## amorphous InGaZnO$_4$ cooled from the melt at 3 K/ps, Ga atom (neighbours O at 1.81, 1.83, 1.86 and 1.88 Å; nearest metal In at 2.91 Å), quenched structure 2, no defects
r2SCAN ΔSCF results
remark: not checked against measurements; a learned potential made the glass
Ga 2p XPS binding energy shift vs. the mean over Ga atoms in the defect-free film: -0.23 eV

## polar orthorhombic (Pca21) Hf$_{0.5}$Zr$_{0.5}$O$_2$ with La on 6.25% of the cation sites and compensating vacancies on 1.56% of the O sites, (111)-oriented film at +1% biaxial strain, single Hf$_{15}$Zr$_{15}$La$_2$O$_{63}$ special quasirandom structure
r2SCAN+rVV10 results
unit-cell volume per cation site: 34.56 Å³
d$_{polar}$, anion average, referenced to fluorite sites: 0.270 Å
in-plane film stress, averaged over the two in-plane directions (tensile > 0): 3.5 GPa

## two-atom system of uncharged Li and Ne in free space, lowest-energy state found, with respect to the isolated atoms
scalar-relativistic PBE0 results
remark: not checked against measurements
potential energy of interaction with the atoms 1.2 Å apart: 3.416 eV
potential energy of interaction with the atoms 1.3 Å apart: 2.082 eV
potential energy of interaction with the atoms 1.4 Å apart: 1.291 eV
potential energy of interaction with the atoms 1.5 Å apart: 0.824 eV
potential energy of interaction with the atoms 1.6 Å apart: 0.547 eV
potential energy of interaction with the atoms 1.8 Å apart: 0.285 eV

## Mo (Im-3m, no. 229), (310) slab, off-cut from (110), not reconstructed
r2SCAN+rVV10 on rescaled PBEsol geometries results
remark: not checked against measurements
work function Φ: 3.96 eV
lab value: work function = 4.13 eV ((310) face, relative to emitter average, field emission)

## C in place of one Ti atom 0.2 Å below the TiN(100) surface, C does not stay on-site when relaxed
BEEF-vdW on rescaled rev-vdW-DF2 geometries results
remark: the same calculation in rev-vdW-DF2 missed its lab check on pure metals; a host atom moved far off its site; reference state: run without spin, though it may be magnetic
segregation energy relative to the equivalent site 4.2 Å below the surface (negative if this site is favored): -2.03 eV

## Cu2O (Pn-3m), W on Cu's site
r2SCAN with HSE06 band edges results
remark: spin-orbit coupling matters here, and is left out; less sure for a partly filled d or f shell; a charge may not be stable
(+/0) thermodynamic transition level above the valence band edge: 1.21 eV
(+/0) thermodynamic transition level below the conduction band edge: 0.82 eV
(0/-) thermodynamic transition level above the valence band edge: 1.42 eV
(0/-) thermodynamic transition level below the conduction band edge: 0.61 eV

## Si(100)-(2×1) with two H per dimer, one on each dimer atom, reaction GeH4 → GeH3* + H* (opening one of the surface's Si-Si bonds), cell footprint 1.18 nm², gas pressure set to 10 Pa
transition-state theory on optB88-vdW//r2SCAN+rVV10 results
remark: r2SCAN+rVV10 missed its lab check on sticking probabilities
log₁₀ of the net reaction rate per surface site (s⁻¹) at 150 °C, side reactions ignored: -21.0
log₁₀ of the net reaction rate per surface site (s⁻¹) at 250 °C, side reactions ignored: -16.5
log₁₀ of the net reaction rate per surface site (s⁻¹) at 350 °C, side reactions ignored: -13.4
log₁₀ of the net reaction rate per surface site (s⁻¹) at 450 °C, side reactions ignored: -11.2

## CH$_3$NH$_2$* → CH$_3$NH* + H* on the Mo/N-terminated β-Mo$_2$N(001) surface
harmonic transition-state theory on RPBE//rev-vdW-DF2 results
log₁₀ of the forward rate constant k$_f$ (s⁻¹) at 200 °C: 2.2
log₁₀ of the forward rate constant k$_f$ (s⁻¹) at 300 °C: 4.1
log₁₀ of the forward rate constant k$_f$ (s⁻¹) at 400 °C: 5.4
log10 of the reverse reaction rate per site in s⁻¹ at unit coverages and 300 °C: 2.8
log10 of the reaction probability per gas-surface collision at 300 °C: -6.9

## an isolated pair of neutral Ga and Kr atoms, lowest electronic state found, relative to the separate atoms
scalar-relativistic LDA results
remark: not checked against measurements
potential energy of interaction with the atoms 3.25 Å apart: -0.127 eV

## α-cristobalite SiO$_2$(101) surface with 4.9 single silanol groups per nm², band of the bend of CH bonded to two C and Hf (mixed with the C-C stretch of CH bonded to two C and Hf; the highest in wavenumber of 6 such; 2 modes per cell) at the reacting site after the step O-Hf(C5H5)(NMe2)2* → O-HfH(C5H5)(NMe2)* + MeN=CH2 (earlier: HfCp(NMe2)3 binds at O-H and loses NMe2 as HNMe2), 1.6 nm² per periodic cell
rev-vdW-DF2 results
remark: such values missed their lab check in r2SCAN+rVV10; the product may have lower forms
intensity-weighted average harmonic wavenumber: 1423 1/cm

## 4H-SiC (P6$_3$mc, no. 186), nickel in an interstitial position, spin magnetic moments of 2 and 1 μB in charge states +2 and +1, respectively, metastable in charge state +1
DD-r2SCAN results
remark: such values missed their lab check
Franck–Condon shift d$_{FC}$ in charge state +2, from the geometry of charge state +1: 0.61 eV
Huang–Rhys factor S for relaxation in charge state +2 from the geometry of charge state +1: 17
1D effective phonon energy ħΩ, charge +2, +2/+1 CCD: 33 meV
Franck–Condon shift d$_{FC}$ in charge state +1, from the geometry of charge state +2: 0.50 eV
Huang–Rhys factor S for relaxation in charge state +1 from the geometry of charge state +2: 16
1D effective phonon energy ħΩ, charge +1, +2/+1 CCD: 27 meV

## aqueous [HfCl5(H2O)]⁻, octahedral, singlet
B3LYP-D4/C-PCM with no outer waters results
length of the O–H bond to the most positive H atom: 0.972 Å
ZPVE: 76.5 kJ mol⁻¹
co-ordination number of the hafnium centre: 6

## threefold-coordinated C atom on a top-layer Si site (three C neighbors, one dangling bond) near the polar 4H-SiC/SiO$_2$ interface in model 4, 0.9 Å into the 4H-SiC from interface 1, the Si face, (0001), of 4H-SiC against SiO2, total charge 0, reaction: C-H + HF → C-F + H2
RPBE + transition-state theory with a kT/h prefactor results
remark: one path at one site in one model; an end point may not be fully relaxed; more than one step, with one saddle converged; a lower spin state wasn't relaxed; not checked against measurements
log10 k$_f$ (k$_f$ in s⁻¹, ZPE-corrected) at 125 °C: -34.9
log10 k$_f$ (k$_f$ in s⁻¹, ZPE-corrected) at 400 °C: -15.1
log10 of the ZPE-corrected reverse rate constant in s⁻¹ at 125 °C: -25.4
log10 of the ZPE-corrected reverse rate constant in s⁻¹ at 400 °C: -9.5

## beta-Si$_3$N$_4$, pair made of the nitrogen vacancy and silicon-site phosphorus, charge 0, on the N site with 3 Si at 1.73 to 1.74 Å, atom: Si with 3 N at 1.75 to 1.80 Å, 1.6 Å from the defect
r²SCAN results
remark: the vacancy's electrons may be shared out unevenly
ground-state Bader charge of Si: 2.23 e
change in Si Bader charge relative to the perfect crystal: -0.85 e

## substitutional Hf at the Si site 4.9 Å below the Ni/Si-terminated NiSi(111) surface, b < a < c setting
r2SCAN+rVV10 on rescaled rev-vdW-DF2 geometries results
remark: the same calculation in rev-vdW-DF2 missed its lab check on pure metals
substitution energy of Hf for Si relative to bulk Hf and bulk Si: 0.53 eV

## two-atom system of uncharged Br and La in free space, lowest state identified, negative values mean the lanthanum end is negative
scalar-relativistic r2SCAN results
dipole moment at a separation of 0.3 Å: -4.04 D
dipole moment at a separation of 0.35 Å: -1.49 D
dipole moment at a separation of 0.4 Å: -2.24 D
dipole moment at a separation of 0.45 Å: 0.26 D
dipole moment at a separation of 0.5 Å: 0.07 D
dipole moment at a separation of 0.6 Å: 0.25 D